{"compound": "Mg₂ZnZr₂", "system": "(001)-oriented slab, ≈10-Å-thick layer with the outermost Mg substituted by Cd, indices in the ordered crystal's lattice basis", "method": "hybrid DFT (HSE06)", "DOS near EF (about ±0.2 eV) [states/eV per atom]": 0.488}
{"compound": "La₂PdRu", "space_group": "Fm3̄m", "system": "(110) slab, t_film = 12.6 Å", "method": "DFT (r2SCAN)", "DOS near EF (about ±0.2 eV) [states/eV per atom]": 0.694}
{"compound": "AuNi₃Sn₃", "space_group": "Cm", "method": "r2SCAN+rVV10", "DOS near EF (about ±0.2 eV) [states/eV per atom]": 0.441}
{"compound": "C₂TcU", "space_group": "Pnma", "system": "(001) slab, t_film = 16.4 Å", "method": "rVV10+SOC", "DOS near EF (about ±0.2 eV) [states/eV per atom]": 1.387}
{"compound": "CoRh₅", "space_group": "P3̄m1", "system": "(101̄0) slab, t_film = 4.6 Å", "method": "hybrid DFT (HSE06)", "DOS near EF (about ±0.2 eV) [states/eV per atom]": 0.487, "spin polarization P close to the Fermi level [%]": -46.88, "maximum local spin moment [Bohr magnetons]": 2.377}
{"compound": "GeSe₂Te₃Y₆", "space_group": "C2/m", "system": "(010) slab, t_film = 6.2 Å", "method": "HSE12s", "DOS near EF (about ±0.2 eV) [states/eV per atom]": 0.402}
{"compound": "diiron silicide", "space_group": "P3̄m1", "system": "(112̄0) slab, t_film = 7.8 Å", "method": "DFT (PBEsol)", "DOS near EF (about ±0.2 eV) [states/eV per atom]": 0.958, "spin polarization P close to the Fermi level [%]": -4.97, "maximum local spin moment [Bohr magnetons]": 2.470}
{"compound": "URuGa", "space_group": "P-62m", "system": "(10-10) surface, 17.4 Å film", "method": "DFT (LDA)", "DOS near EF (about ±0.2 eV) [states/eV per atom]": 1.900, "spin polarization P close to the Fermi level [%]": 49.41, "maximum local spin moment [Bohr magnetons]": 1.311}
{"compound": "Au₂PSr", "space_group": "I4̄m2", "method": "BEEF-vdW", "DOS near EF (about ±0.2 eV) [states/eV per atom]": 0.525, "mean magnitude of the group velocity on the Fermi surface [10⁵ m/s]": 3.635, "polycrystalline shear modulus in the Voigt-Reuss-Hill approximation [GPa]": 11.28, "modulus of elasticity (Hill average) [GPa]": 31.86, "C11 [GPa]": 128.1, "C12 [GPa]": 26.08}
{"compound": "CaPtAl", "space_group": "P4/nmm", "system": "(100) surface, 8.4 Å film", "method": "DFT (PBEsol)", "DOS near EF (about ±0.2 eV) [states/eV per atom]": 0.468}
{"compound": "Ti5Pd3", "space_group": "P4/mmm", "system": "(110) surface, 4.1 Å film", "method": "vdW-DF2", "DOS near EF (about ±0.2 eV) [states/eV per atom]": 1.650}
{"compound": "GeNi₅S₂", "space_group": "I4/mmm", "system": "two-dimensional (2D) nanosheet, 1-layer-thick film", "method": "hybrid DFT (HSE06)", "DOS near EF (about ±0.2 eV) [states/eV per atom]": 0.415}
{"compound": "BaGe₂Mn₂", "space_group": "I4/mmm", "system": "(100) slab, t_film = 4.0 Å", "method": "PBEsol+SOC", "DOS near EF (about ±0.2 eV) [states/eV per atom]": 0.587, "maximum local spin moment [Bohr magnetons]": 3.122, "maximum on-site orbital magnetic moment (absolute value) [Bohr magnetons]": 0.018}
{"compound": "monoclinic wolframite-type copper tungstate", "system": "(010) slab, t_film = 5.5 Å", "method": "PBEsol+SOC", "remark": "not the ground state", "DOS near EF (about ±0.2 eV) [states/eV per atom]": 0.295, "maximum local spin moment [Bohr magnetons]": 0.540, "maximum on-site orbital magnetic moment (absolute value) [Bohr magnetons]": 0.064}
{"compound": "AuPt₃Zn₂", "space_group": "P4/mmm", "system": "(110) slab, t_film = 8.0 Å", "method": "hybrid DFT (HSE06)", "DOS near EF (about ±0.2 eV) [states/eV per atom]": 0.305}
{"compound": "Al₂AuLaPt", "space_group": "P4/nmm", "system": "(100) slab, t_film = 4.4 Å", "method": "DFT (PBEsol)", "DOS near EF (about ±0.2 eV) [states/eV per atom]": 0.568}
{"compound": "LuLaO2", "space_group": "R-3m", "system": "(11-20) surface, 10.1 Å film", "method": "DFT (PBEsol)", "DOS near EF (about ±0.2 eV) [states/eV per atom]": 0.463}
{"compound": "Co₄Fe₃", "system": "(001)-oriented slab, thickness ≈ 10 Å, indexed as {100} in the underlying cubic cell, Ni substituted for the outermost Co", "method": "DFT (LDA)", "DOS near EF (about ±0.2 eV) [states/eV per atom]": 1.037, "spin polarization P close to the Fermi level [%]": -72.22, "maximum local spin moment [Bohr magnetons]": 2.619}
{"compound": "La₂NiS", "space_group": "Cmcm", "method": "DFT (r2SCAN)", "DOS near EF (about ±0.2 eV) [states/eV per atom]": 0.688}
{"compound": "Ir₄NiY₅", "space_group": "P4/mmm", "system": "(110) slab, t_film = 4.7 Å", "method": "r2SCAN+rVV10", "remark": "doubtful", "DOS near EF (about ±0.2 eV) [states/eV per atom]": 0.538}
{"compound": "Al₃Cu₄Ir₃", "space_group": "P2/m", "method": "SOGGA", "DOS near EF (about ±0.2 eV) [states/eV per atom]": 0.483}
{"compound": "AgAu₆In₃", "space_group": "P2₁/m", "system": "(010) slab, t_film = 4.6 Å", "method": "optB86b-vdW", "DOS near EF (about ±0.2 eV) [states/eV per atom]": 0.334}
{"compound": "Sc2NiAl", "system": "(110) film, about 9 Å thick", "method": "DFT (LDA)", "DOS near EF (about ±0.2 eV) [states/eV per atom]": 0.827}
{"compound": "LaRhGa3", "space_group": "I4mm", "system": "(100) surface, 4.3 Å film", "method": "DFT (r2SCAN)", "DOS near EF (about ±0.2 eV) [states/eV per atom]": 0.968}